Relaxed structures from a DFT study of Si on P's site at the Ga core of the 30° Shockley partial in GaP (F-43m)

They can include metastable forms and reference structures, such as a clean host or a free molecule. Learned potentials proposed many of the starting structures, and made any amorphous part.

The defect in the dipole's cell (Ga288P287Si, charge +1), relaxed in r2SCAN:
576
Lattice="20.6184 -18.908 0.9328 19.5518 18.908 -0.8187 0 0 15.4207" pbc="T T T"
P 12.016 9.036 -0.338
Ga 27.62 9.83 -0.277
P 16.535 5.893 -0.17
Ga 25.435 6.683 -0.181
P 18.739 9.034 -0.157
P 25.409 9.036 -0.196
Ga 14.261 9.815 -0.223
P 14.286 12.179 -0.205
P 21.07 2.742 -0.053
Ga 16.601 3.538 -0.103
Ga 23.281 3.533 -0.071
P 23.222 5.89 -0.135
Ga 18.765 6.675 -0.138
Ga 20.965 9.817 -0.15
P 20.966 12.176 -0.124
Ga 16.524 12.972 -0.137
Ga 23.186 12.961 -0.148
P 16.582 15.335 -0.068
P 23.208 15.32 -0.082
Ga 18.825 16.134 -0.035
P 12.474 -0.442 0.144
P 18.972 -0.4 0.072
Ga 14.631 0.396 0.059
Ga 21.186 0.385 0.059
Ga 12.494 -2.807 0.278
Ga 25.816 -2.761 0.256
P 28.166 -6.681 0.399
Ga 10.315 -6.055 0.448
P 30.427 -3.463 0.413
Ga 30.407 -5.855 0.49
P 10.346 -3.741 0.454
P 8.07 -6.737 0.567
Ga 5.86 -2.789 0.682
Ga 32.702 -2.701 0.799
P 5.904 -0.413 0.815
Ga 3.755 0.423 0.914
P 39.622 -0.404 1.034
Ga 37.412 0.398 1.073
P 4.058 2.771 1.146
P 32.858 -0.345 1.196
Ga 6.328 3.539 1.215
P 6.385 5.901 1.319
Ga 33.166 3.623 1.431
P 33.2 5.967 1.474
Ga 8.639 6.655 1.503
P 9.212 -0.601 1.613
P 10.987 2.694 1.627
P 30.953 2.896 1.625
Ga 28.747 6.756 1.635
P 28.74 9.094 1.64
Ga 10.895 9.85 1.564
Ga 13.215 3.526 1.738
P 13.164 5.887 1.663
P 26.554 5.914 1.742
Ga 15.402 6.671 1.742
P 15.388 9.032 1.716
Ga 24.297 9.816 1.741
P 17.728 2.745 1.85
Ga 26.598 3.556 1.814
P 19.885 5.889 1.8
Ga 22.107 6.674 1.793
P 22.078 9.031 1.775
Ga 17.621 9.82 1.767
P 17.636 12.182 1.792
P 24.292 12.172 1.763
Ga 19.866 12.97 1.813
P 28.88 -0.393 1.939
P 24.398 2.749 1.865
Ga 19.949 3.531 1.864
P 19.915 15.331 1.884
Ga 22.141 16.131 1.872
P 15.657 -0.399 2.04
P 22.31 -0.407 2.001
Ga 11.305 0.372 1.996
Ga 17.869 0.392 2.002
Ga 24.509 0.391 1.987
P 18.007 -16.142 2.101
Ga 20.232 -15.344 2.075
P 20.232 -3.545 2.116
Ga 15.781 -2.756 2.137
Ga 22.454 -2.764 2.126
P 20.295 -12.983 2.157
Ga 15.867 -12.172 2.215
Ga 22.527 -12.199 2.171
P 15.868 -9.818 2.242
P 22.549 -9.836 2.203
Ga 24.785 -9.058 2.249
Ga 18.09 -9.04 2.201
P 18.067 -6.683 2.189
P 24.777 -6.695 2.228
Ga 20.29 -5.903 2.177
P 13.575 -3.557 2.223
P 26.97 -3.544 2.217
Ga 30.941 0.628 2.23
Ga 13.614 -5.914 2.263
Ga 27.013 -5.908 2.299
Ga 9.188 -2.888 2.305
Ga 29.2 -2.722 2.26
P 29.28 -9.872 2.397
Ga 11.418 -9.062 2.371
P 11.404 -6.715 2.398
P 31.535 -6.675 2.45
Ga 6.955 -5.959 2.509
Ga 33.788 -5.918 2.64
P 6.972 -3.608 2.557
Ga 7.21 0.39 2.625
P 33.841 -3.553 2.709
Ga 36.105 -2.777 2.804
P 2.729 -0.408 2.845
Ga 0.532 0.404 2.889
P 36.336 -0.416 2.996
Ga 34.147 0.369 3.073
P 7.498 2.707 3.131
P 34.252 2.76 3.306
Ga 32.097 6.738 3.42
Ga 9.779 3.44 3.479
P 9.775 5.83 3.462
P 29.86 6.028 3.548
P 12.016 9.036 3.516
Ga 29.886 3.706 3.563
Ga 12.014 6.656 3.565
Ga 14.26 9.818 3.629
Ga 27.627 9.847 3.585
P 14.282 12.185 3.645
P 14.353 2.74 3.708
P 27.731 2.763 3.723
P 16.53 5.885 3.686
P 23.228 5.894 3.723
Ga 18.761 6.673 3.719
Ga 25.44 6.692 3.673
P 18.74 9.033 3.698
P 25.414 9.047 3.661
Ga 20.967 9.82 3.706
P 20.977 12.183 3.731
Ga 16.523 12.966 3.722
Ga 23.201 12.972 3.707
P 21.076 2.745 3.804
Ga 16.59 3.526 3.756
Ga 23.286 3.536 3.785
P 16.579 15.329 3.799
P 23.252 15.336 3.772
Ga 18.817 16.129 3.826
P 19.008 -0.401 3.928
P 25.614 -0.406 3.938
Ga 14.478 0.391 3.937
Ga 21.212 0.389 3.921
Ga 27.805 0.382 3.882
P 21.333 -16.138 3.994
Ga 16.908 -15.341 4.046
Ga 23.572 -15.342 4.012
Ga 19.117 -2.758 4.036
P 12.234 -0.416 4.041
P 16.964 -12.978 4.123
P 23.641 -12.981 4.101
Ga 19.188 -12.191 4.092
P 19.201 -9.829 4.125
Ga 21.429 -9.048 4.127
P 21.412 -6.688 4.113
Ga 16.956 -5.902 4.118
Ga 23.644 -5.911 4.14
P 23.589 -3.551 4.074
P 16.904 -3.545 4.062
Ga 12.441 -2.769 4.138
Ga 25.816 -2.76 4.111
Ga 25.884 -12.204 4.169
P 25.916 -9.836 4.19
Ga 14.762 -9.042 4.181
P 14.74 -6.69 4.174
P 30.442 -3.45 4.25
P 12.547 -9.831 4.265
Ga 28.161 -9.054 4.298
P 28.173 -6.674 4.25
Ga 10.259 -5.893 4.313
Ga 30.414 -5.844 4.339
P 10.22 -3.504 4.325
P 8.059 -6.71 4.428
Ga 5.932 -2.791 4.532
Ga 32.739 -2.744 4.64
P 6.182 -0.423 4.627
Ga 3.935 0.396 4.739
Ga 31.02 0.629 4.728
P 39.592 -0.41 4.907
P 33.073 -0.415 5.014
Ga 37.403 0.402 4.957
P 4.088 2.758 4.992
Ga 6.346 3.528 5.056
P 6.394 5.895 5.162
Ga 33.199 3.628 5.253
P 33.214 5.971 5.322
P 31.005 2.875 5.433
Ga 8.644 6.655 5.351
Ga 10.895 9.85 5.416
P 10.943 2.67 5.506
P 13.151 5.87 5.522
Ga 28.752 6.747 5.495
P 28.742 9.088 5.499
Ga 13.194 3.503 5.602
Ga 26.608 3.552 5.633
P 26.557 5.911 5.594
Ga 15.394 6.662 5.596
Ga 22.106 6.674 5.647
P 15.384 9.025 5.567
P 22.076 9.031 5.632
Ga 17.619 9.815 5.622
Ga 24.294 9.814 5.597
P 17.637 12.178 5.648
P 24.286 12.168 5.625
P 17.73 2.746 5.702
P 24.407 2.748 5.719
Ga 19.95 3.533 5.717
P 19.885 5.89 5.655
Ga 19.867 12.969 5.666
P 19.92 15.331 5.736
Ga 22.147 16.136 5.716
P 15.674 -0.404 5.838
P 29.091 -0.34 5.78
Ga 17.878 0.392 5.827
Ga 20.232 -15.338 5.932
P 22.323 -0.404 5.872
Ga 24.528 0.391 5.855
P 18.006 -16.138 5.956
P 20.296 -12.977 6.012
Ga 22.527 -12.189 6.027
P 18.069 -6.68 6.049
Ga 20.293 -5.901 6.035
P 13.577 -3.562 6.045
P 20.237 -3.542 5.978
Ga 15.782 -2.76 5.977
Ga 22.46 -2.761 5.984
Ga 11.176 0.364 6.046
Ga 15.878 -12.168 6.065
P 15.873 -9.815 6.1
P 22.552 -9.828 6.057
Ga 18.095 -9.037 6.058
Ga 24.79 -9.049 6.106
P 24.788 -6.683 6.082
Ga 13.618 -5.918 6.102
P 27.001 -3.524 6.064
Ga 29.237 -2.689 6.101
P 29.282 -9.872 6.249
Ga 11.418 -9.064 6.19
P 11.406 -6.72 6.188
Ga 27.027 -5.894 6.15
P 31.533 -6.675 6.302
Ga 6.948 -5.968 6.38
Ga 9.155 -2.885 6.375
Ga 33.789 -5.93 6.501
P 6.947 -3.622 6.454
P 33.842 -3.566 6.574
P 2.762 -0.401 6.641
Ga 36.102 -2.775 6.67
Ga 0.56 0.405 6.709
Ga 7.079 0.407 6.68
P 36.317 -0.409 6.882
Ga 34.14 0.435 6.92
P 7.46 2.735 7.008
P 9.155 -0.594 7.061
P 34.262 2.793 7.156
Ga 9.755 3.46 7.348
P 9.765 5.841 7.319
Ga 32.098 6.752 7.263
Ga 29.895 3.623 7.367
P 29.883 5.969 7.393
Ga 12.009 6.658 7.42
P 12.015 9.035 7.369
Ga 27.62 9.831 7.44
P 16.533 5.894 7.541
Ga 25.436 6.682 7.523
P 25.409 9.035 7.515
Ga 14.262 9.81 7.483
P 14.287 12.173 7.499
P 14.374 2.74 7.561
P 27.726 2.781 7.572
Ga 16.598 3.539 7.608
Ga 23.283 3.534 7.634
P 23.223 5.891 7.577
Ga 18.763 6.676 7.573
P 18.737 9.035 7.555
Ga 20.963 9.818 7.562
P 20.965 12.177 7.59
Ga 16.525 12.968 7.577
Ga 23.185 12.962 7.564
P 23.208 15.321 7.632
Ga 27.913 0.432 7.678
P 21.072 2.743 7.658
P 16.584 15.332 7.658
Ga 18.829 16.132 7.682
P 21.341 -16.137 7.843
P 18.975 -0.398 7.787
P 25.706 -0.396 7.78
Ga 14.627 0.396 7.77
Ga 21.19 0.386 7.776
Ga 16.929 -15.332 7.906
Ga 23.581 -15.344 7.857
P 23.645 -12.983 7.948
Ga 19.194 -12.186 7.95
P 16.889 -3.539 7.918
P 23.608 -3.541 7.927
Ga 19.107 -2.755 7.891
P 12.472 -0.442 7.854
P 16.971 -12.971 7.979
Ga 25.889 -12.213 8.017
P 19.207 -9.826 7.98
P 25.917 -9.843 8.043
Ga 14.753 -9.037 8.035
Ga 21.435 -9.044 7.983
P 14.726 -6.681 8.031
P 21.422 -6.683 7.967
Ga 16.947 -5.897 7.974
Ga 23.653 -5.904 7.994
Ga 12.493 -2.807 7.989
Ga 25.841 -2.757 7.958
P 12.529 -9.807 8.117
P 28.169 -6.679 8.105
P 30.429 -3.465 8.107
Ga 28.16 -9.061 8.152
Ga 10.314 -6.054 8.16
Ga 30.41 -5.861 8.198
P 10.345 -3.741 8.166
P 8.069 -6.737 8.282
Ga 5.859 -2.788 8.395
Ga 32.71 -2.777 8.495
P 5.903 -0.412 8.53
Ga 3.754 0.423 8.631
P 32.993 -0.407 8.792
P 39.643 -0.407 8.756
Ga 37.445 0.402 8.812
P 4.056 2.771 8.859
Ga 6.327 3.538 8.926
P 6.383 5.899 9.029
Ga 33.227 3.647 9.112
P 33.21 5.983 9.169
Ga 8.638 6.652 9.213
P 9.212 -0.601 9.325
Ga 31.023 0.624 9.293
P 10.985 2.694 9.337
P 31.002 2.915 9.324
Ga 28.761 6.73 9.333
P 28.746 9.074 9.348
Ga 10.892 9.842 9.273
Ga 13.213 3.527 9.448
P 13.162 5.888 9.373
P 26.559 5.912 9.445
P 15.385 9.035 9.428
Ga 24.296 9.816 9.45
Ga 26.6 3.558 9.493
P 19.883 5.89 9.51
Ga 15.4 6.674 9.453
Ga 22.104 6.675 9.502
P 22.077 9.032 9.486
Ga 17.619 9.821 9.48
P 17.632 12.183 9.508
P 24.292 12.172 9.474
Ga 19.863 12.97 9.527
P 17.725 2.746 9.559
P 24.405 2.748 9.567
Ga 19.947 3.533 9.571
P 19.912 15.331 9.603
Ga 22.139 16.131 9.587
P 15.653 -0.399 9.749
P 22.341 -0.402 9.705
P 29.006 -0.39 9.708
Ga 11.304 0.373 9.707
Ga 17.864 0.392 9.711
Ga 24.552 0.392 9.681
P 18.017 -16.136 9.815
Ga 20.242 -15.34 9.787
P 20.241 -3.54 9.825
Ga 15.78 -2.757 9.847
Ga 22.465 -2.76 9.833
P 20.3 -12.978 9.868
Ga 15.882 -12.165 9.92
Ga 22.532 -12.195 9.882
P 15.873 -9.813 9.949
P 22.553 -9.832 9.913
Ga 18.096 -9.035 9.91
P 18.072 -6.679 9.898
P 24.784 -6.688 9.937
Ga 20.296 -5.899 9.886
P 13.574 -3.559 9.933
P 26.993 -3.534 9.925
Ga 24.789 -9.054 9.959
Ga 13.614 -5.917 9.972
Ga 27.023 -5.907 10.009
Ga 9.188 -2.888 10.017
Ga 29.244 -2.762 9.992
P 29.277 -9.876 10.107
Ga 11.419 -9.066 10.079
P 11.404 -6.719 10.107
P 31.528 -6.686 10.161
Ga 6.954 -5.958 10.221
Ga 33.785 -5.938 10.346
P 6.972 -3.607 10.269
Ga 7.21 0.39 10.337
P 33.824 -3.583 10.425
Ga 36.078 -2.774 10.518
P 2.726 -0.408 10.564
Ga 0.528 0.403 10.617
P 36.289 -0.402 10.694
Ga 34.114 0.456 10.781
P 7.498 2.707 10.842
P 34.267 2.817 11.011
Ga 32.107 6.729 11.128
Ga 9.779 3.44 11.19
P 9.774 5.829 11.173
P 12.014 9.035 11.228
Ga 29.855 3.66 11.275
P 29.875 5.989 11.251
Ga 12.013 6.656 11.276
Ga 14.257 9.821 11.343
Ga 27.63 9.84 11.288
P 14.352 2.74 11.418
P 27.701 2.782 11.433
P 16.529 5.887 11.397
P 23.227 5.894 11.428
Ga 18.76 6.673 11.429
Ga 25.44 6.69 11.378
P 18.739 9.033 11.409
P 25.415 9.045 11.367
Ga 20.966 9.82 11.417
P 14.274 12.188 11.363
P 20.977 12.182 11.443
Ga 16.513 12.975 11.433
Ga 23.201 12.971 11.417
P 21.075 2.745 11.508
Ga 16.589 3.528 11.466
Ga 23.284 3.537 11.487
P 16.561 15.34 11.512
P 23.253 15.335 11.483
Ga 18.802 16.133 11.538
P 19.008 -0.402 11.63
P 25.654 -0.406 11.639
Ga 14.477 0.391 11.647
Ga 21.213 0.389 11.616
Ga 27.835 0.436 11.606
P 21.33 -16.138 11.711
Ga 23.57 -15.343 11.726
Ga 19.118 -2.759 11.743
Ga 16.931 -15.318 11.76
P 16.971 -12.961 11.836
P 23.638 -12.984 11.813
Ga 19.195 -12.181 11.804
P 19.205 -9.822 11.836
Ga 21.433 -9.043 11.837
P 21.417 -6.683 11.822
Ga 16.956 -5.903 11.827
P 16.904 -3.546 11.77
P 23.599 -3.545 11.782
Ga 12.44 -2.77 11.848
Ga 25.832 -2.766 11.822
P 12.233 -0.417 11.751
Ga 25.88 -12.21 11.88
P 25.909 -9.844 11.901
Ga 14.762 -9.046 11.891
P 14.739 -6.693 11.884
Ga 23.649 -5.908 11.85
P 12.546 -9.84 11.973
Ga 28.152 -9.069 12.009
P 28.156 -6.695 11.964
Ga 10.26 -5.896 12.023
P 10.221 -3.507 12.035
P 30.415 -3.509 11.98
P 8.061 -6.716 12.135
Ga 30.394 -5.885 12.059
Ga 5.932 -2.79 12.243
Ga 32.686 -2.762 12.338
P 6.183 -0.423 12.339
Ga 3.935 0.395 12.453
Si 32.922 -0.414 12.625
P 39.551 -0.404 12.621
Ga 37.343 0.4 12.68
P 4.088 2.757 12.704
Ga 6.346 3.527 12.767
P 6.393 5.893 12.873
Ga 33.204 3.629 12.987
P 33.205 5.972 13.041
Ga 30.938 0.649 13.1
Ga 8.643 6.652 13.062
Ga 10.893 9.846 13.131
P 10.945 2.67 13.217
P 30.962 2.943 13.201
P 13.151 5.871 13.233
Ga 28.754 6.736 13.201
P 28.744 9.079 13.2
Ga 13.195 3.503 13.313
P 26.553 5.917 13.301
Ga 15.393 6.664 13.308
P 15.382 9.028 13.28
P 22.077 9.029 13.34
Ga 17.618 9.817 13.332
Ga 24.295 9.812 13.305
P 24.287 12.166 13.334
P 17.731 2.746 13.41
P 24.392 2.747 13.423
Ga 19.951 3.531 13.424
Ga 26.584 3.564 13.365
P 19.886 5.888 13.363
Ga 22.107 6.673 13.356
P 17.634 12.181 13.355
Ga 19.865 12.97 13.375
P 19.917 15.332 13.442
Ga 22.145 16.136 13.424
P 15.675 -0.405 13.546
Ga 17.879 0.391 13.532
Ga 24.511 0.39 13.546
Ga 20.222 -15.341 13.647
P 22.311 -0.407 13.564
P 28.94 -0.374 13.578
P 17.992 -16.138 13.676
P 20.291 -12.979 13.725
Ga 22.522 -12.192 13.739
Ga 20.292 -5.902 13.745
P 20.234 -3.544 13.685
Ga 15.782 -2.762 13.686
Ga 22.456 -2.764 13.69
Ga 15.874 -12.168 13.782
P 15.87 -9.815 13.812
P 22.548 -9.831 13.769
Ga 24.786 -9.055 13.818
Ga 18.093 -9.038 13.769
P 18.067 -6.681 13.759
P 24.78 -6.689 13.795
Ga 13.618 -5.921 13.812
P 13.577 -3.564 13.754
P 26.985 -3.535 13.787
Ga 29.229 -2.738 13.84
Ga 11.178 0.364 13.757
Ga 11.419 -9.071 13.901
P 11.407 -6.725 13.898
Ga 27.018 -5.906 13.867
P 29.279 -9.876 13.961
P 31.529 -6.684 14.02
Ga 6.949 -5.969 14.087
Ga 9.157 -2.886 14.084
Ga 33.781 -5.917 14.223
P 6.949 -3.623 14.162
P 33.811 -3.558 14.292
P 2.752 -0.401 14.348
Ga 36.064 -2.762 14.38
Ga 0.545 0.403 14.413
Ga 7.083 0.408 14.389
P 36.207 -0.39 14.595
Ga 33.973 0.443 14.664
P 7.462 2.735 14.719
P 9.157 -0.595 14.77
P 34.234 2.797 14.899
P 9.766 5.842 15.031
Ga 32.091 6.746 14.991
Ga 9.757 3.46 15.059
P 29.863 5.995 15.118
Ga 12.01 6.659 15.133
Ga 29.848 3.657 15.161
P 14.376 2.739 15.271
P 27.687 2.785 15.291
P 25.611 -0.405 15.49
Ga 27.784 0.433 15.453
P 21.337 -16.139 15.554
Ga 16.903 -15.335 15.624
Ga 23.578 -15.345 15.568
P 23.589 -3.55 15.638
P 16.887 -3.54 15.628
Ga 19.105 -2.756 15.6
P 16.962 -12.974 15.694
P 23.643 -12.985 15.659
Ga 19.186 -12.19 15.662
Ga 25.888 -12.215 15.728
P 19.202 -9.83 15.692
Ga 14.751 -9.038 15.748
Ga 21.429 -9.049 15.694
P 14.725 -6.683 15.742
P 21.413 -6.689 15.679
Ga 16.945 -5.899 15.685
Ga 23.643 -5.911 15.707
P 12.527 -9.81 15.832
P 25.915 -9.845 15.754
Ga 28.158 -9.062 15.863
